1. AmSb (americium monoantimonide) (R-3m), lead incorporated on the antimony sublattice, 1 in 14: LDA DOS within ~0.4 eV of EF 2.301 states/eV per atom, total magnetization of the cell 0.000 μ_B, highest spin magnetic moment among all atomic sites 6.150 μ_B
2. TaNb2Mo5C8 (Pm): PBEsol DOS within ~0.4 eV of EF 0.467 states/eV per atom, ω_max(Γ) of the simulation cell 726.4 1/cm, mixing enthalpy with respect to Fmm2 Ta3NbC4 and Fmm2 NbMo3C4 -0.367 meV per atom
3. BaAu3Bi3 (P6_3/m): LDA DOS within ~0.4 eV of EF 0.388 states/eV per atom
4. tetragonal manganese mononitride, nickel incorporated on the manganese sublattice, 1 in 16: BEEF-vdW DOS within ~0.4 eV of EF 0.462 states/eV per atom, spin polarization ratio near the Fermi energy 9.69 %, highest spin magnetic moment among all atomic sites 3.247 μ_B
5. Mg3Pt12Ag (P4/mmm): r2SCAN DOS within ~0.4 eV of EF 0.738 states/eV per atom
6. ZrTa2Ir9 (P4/mmm), neutral iridium-site vacancy (site 4 of 4), 24-atom cell: PBEsol DOS within ~0.4 eV of EF 0.605 states/eV per atom
7. Zr2IrNi3Si4 (P-4m2): LDA DOS within ~0.4 eV of EF 0.428 states/eV per atom
8. CoPt7Ni6 (C2/m): r2SCAN DOS within ~0.4 eV of EF 0.969 states/eV per atom, spin polarization ratio near the Fermi energy -58.78 %, highest spin magnetic moment among all atomic sites 2.224 μ_B
9. Ta2Si (ditantalum silicide) (I4/mcm): rev-vdW-DF2 DOS within ~0.4 eV of EF 0.601 states/eV per atom
10. Zr4IrRh2Co (Pm): HSEsol DOS within ~0.4 eV of EF 0.451 states/eV per atom
11. AlB2-type TiB2 (P6/mmm), Nb substituting for Ti, 6.25% Nb: BEEF-vdW DOS within ~0.4 eV of EF 0.169 states/eV per atom
12. TiCoSi (P-62m): r2SCAN+SOC (remark: doubtful: the average over energy may be far from the value at the Fermi level itself, and can even change the other way) DOS within ~0.4 eV of EF 0.626 states/eV per atom
13. ordered Zr0.5Ti0.5Te2 (P2/m), lithium incorporated on the titanium sublattice, 1 in 4: r2SCAN DOS within ~0.4 eV of EF 0.385 states/eV per atom
14. CeCr2CSi2 (P4/mmm), neutral silicon on the carbon site, 24-atom cell: HSE06 DOS within ~0.4 eV of EF 0.496 states/eV per atom
15. L10 CoPt, lead incorporated on the cobalt sublattice, 1 in 16: r2SCAN DOS within ~0.4 eV of EF 0.785 states/eV per atom, spin polarization ratio near the Fermi energy -63.56 %, highest spin magnetic moment among all atomic sites 2.193 μ_B
16. CaPtAuAl2 (P4/nmm): HSE06 DOS within ~0.4 eV of EF 0.432 states/eV per atom
17. Ag3AsSe4 (P-43m), chlorine incorporated on the selenium sublattice, 1 in 16: mTASK DOS within ~0.4 eV of EF 0.311 states/eV per atom
18. WP2 (C2/m): MN15-L (remark: doubtful: the average over energy may be far from the value at the Fermi level itself, and can even change the other way) DOS within ~0.4 eV of EF 0.297 states/eV per atom
19. La2Rh3CuAl4 (P-4m2), Pt substituting for Cu, 1 in 4: r2SCAN DOS within ~0.4 eV of EF 0.681 states/eV per atom
20. BaPt2Cu2Au (Cccm): HSE06 DOS within ~0.4 eV of EF 0.245 states/eV per atom, polycrystalline shear modulus in the Voigt-Reuss-Hill approximation 39.95 GPa, E_Hill 106.2 GPa, ω_max(Γ) of the simulation cell 203.3 1/cm, mixing enthalpy with respect to P6/mmm BaPt2Au3 and P6/mmm BaPt2Cu3 -15.12 meV per atom, VRH Poisson's ratio 0.330
21. V3FeGaSe8 (R3m), neutral vanadium-site vacancy, 26-atom cell: r2SCAN (remark: doubtful: the cells may differ in a second way, such as a distortion that only some of them made, so their differences needn't come from the stated change) DOS within ~0.4 eV of EF 0.337 states/eV per atom, spin polarization ratio near the Fermi energy 36.96 %, total magnetization of the cell 11 μ_B, highest spin magnetic moment among all atomic sites 2.772 μ_B
22. Mg2Sc3Ag3 (P-1): HSE06 DOS within ~0.4 eV of EF 0.546 states/eV per atom
23. Sr2Ir4InSb3 (P-4m2), neutral iridium-site vacancy (site 3 of 3), 40-atom cell: HSE12s DOS within ~0.4 eV of EF 0.420 states/eV per atom
24. Hf2Ge (I4/mcm), scandium incorporated on the hafnium sublattice, 1 in 16: rev-vdW-DF2 DOS within ~0.4 eV of EF 0.486 states/eV per atom